{"formula": "AlB2-type ZrB2", "sg": "P6/mmm", "xc": "HSE", "remark": "without LO-TO splitting", "highest Γ-point phonon frequency [cm⁻¹]": 800}
{"formula": "ZrAuAg2", "sg": "I4/mmm", "xc": "PET-OMat-S (machine-learned potential)", "remark": "without LO-TO splitting", "highest Γ-point phonon frequency [cm⁻¹]": 178}
{"formula": "LiHgBr3", "sg": "C2/m", "xc": "r²SCAN+D3(BJ)", "remark": "without LO-TO splitting", "highest Γ-point phonon frequency [cm⁻¹]": 281}
{"formula": "CdHgZn3Te5", "sg": "R3m", "xc": "r²SCAN", "remark": "without LO-TO splitting", "highest Γ-point phonon frequency [cm⁻¹]": 192}
{"formula": "CdZnSSe", "sg": "P3m1", "xc": "GGA-PBEsol", "remark": "without LO-TO splitting", "highest Γ-point phonon frequency [cm⁻¹]": 326}
{"formula": "Sn3Si2Ge", "sg": "Imm2", "case": "-0.5% biaxial strain in the (001) plane", "xc": "PET-OMat-S+D3(BJ) (machine-learned potential)", "remark": "without LO-TO splitting", "highest Γ-point phonon frequency [cm⁻¹]": 383}
{"formula": "Ga3BAsSb2P", "sg": "Pm", "xc": "GGA-PBEsol", "remark": "without LO-TO splitting", "highest Γ-point phonon frequency [cm⁻¹]": 636}
{"formula": "Sr2AlO3H", "sg": "I4mm", "case": "+3% biaxial strain in the (110) plane, other dimensions held", "xc": "GGA-PBEsol", "remark": "without LO-TO splitting", "highest Γ-point phonon frequency [cm⁻¹]": 844}
{"formula": "Cr5Ta", "sg": "P6/mmm", "xc": "PET-OMat-S (machine-learned potential)", "remark": "without LO-TO splitting", "highest Γ-point phonon frequency [cm⁻¹]": 383}
{"formula": "YZrZnCd", "sg": "I4/mmm", "xc": "HSE", "remark": "without LO-TO splitting", "highest Γ-point phonon frequency [cm⁻¹]": 188}
{"formula": "Ir6Zn3ZrAl2", "sg": "Immm", "case": "-0.75% biaxial strain in the (100) plane", "xc": "GGA-PBEsol", "remark": "without LO-TO splitting", "highest Γ-point phonon frequency [cm⁻¹]": 345}
{"formula": "O1-NiO2", "case": "+4.5% shear strain between [11-20] and [0001]", "xc": "rVV10", "remark": "doubtful: it relaxed to a cell whose proportions differ from the given one's by over 8%; without LO-TO splitting", "highest Γ-point phonon frequency [cm⁻¹]": 617}